rock-salt InAs in Fm-3m, point defect Si_As, 6.25% Si by r²SCAN => density of states within about 0.4 eV of the Fermi energy 0.520 states/eV per atom
Mg6Si2N in Fm-3m by LDA => density of states within about 0.4 eV of the Fermi energy 0.350 states/eV per atom
Ti6Pt7Al16 in Fm-3m, point defect Ni_Pt (site 1 of 2), 1 in 7 by HISS => density of states within about 0.4 eV of the Fermi energy 0.221 states/eV per atom
Ti2FeRh2CuAl2 in P-4m2, point defect Ti_Fe⁰, 32-atom cell by r2SCAN+rVV10 (remark: doubtful) => density of states within about 0.4 eV of the Fermi energy 0.444 states/eV per atom, degree of spin polarisation around EF 13.16 %, net spin magnetisation per cell 3.599 μB, maximum local spin moment 1.625 μB
In6P2As3Sb in P3m1 by r²SCAN => density of states within about 0.4 eV of the Fermi energy 0.442 states/eV per atom
La2Au4Ga3Sb in P-4m2 by HSE12 => density of states within about 0.4 eV of the Fermi energy 0.378 states/eV per atom
Cu3In in C2/m, point defect Ga_In, 1 in 8 by SOGGA => density of states within about 0.4 eV of the Fermi energy 0.286 states/eV per atom
ZrFe3B2 in P6/mmm, point defect S_B, 1 in 12 by HSE => density of states within about 0.4 eV of the Fermi energy 0.438 states/eV per atom, degree of spin polarisation around EF 11.59 %, net spin magnetisation per cell 40.59 μB, maximum local spin moment 2.658 μB
Ni4Ag3In3 in P-3m1 by GGA-PBEsol => density of states within about 0.4 eV of the Fermi energy 0.577 states/eV per atom
GeSi4C4Sn in Cm, Ga substituting for Ge, 1 in 5 by LDA => density of states within about 0.4 eV of the Fermi energy 0.095 states/eV per atom
LaIrRhAs2 in Cmme, P substituting for As (4-fold site), 1 in 12 by optB88-vdW => density of states within about 0.4 eV of the Fermi energy 0.599 states/eV per atom
Ag2Cu in P-3m1, point defect Au_Ag (site 2 of 3), 1 in 24 by HSE => density of states within about 0.4 eV of the Fermi energy 0.229 states/eV per atom
Au2In3Sb in P-4m2, Pb substituting for In (site 3 of 3), 16.7% Pb by r2SCAN+SOC => density of states within about 0.4 eV of the Fermi energy 0.348 states/eV per atom
TaW2CrN4 in P1 by HSE => density of states within about 0.4 eV of the Fermi energy 0.203 states/eV per atom, maximum local spin moment 2.616 μB
CaPd2In7 in I4/mmm, neutral In vacancy (5-fold site), 30-atom cell by GGA-PBEsol => density of states within about 0.4 eV of the Fermi energy 0.412 states/eV per atom
Rh4PdAl5 in P4/mmm by r2SCAN+SOC => density of states within about 0.4 eV of the Fermi energy 0.286 states/eV per atom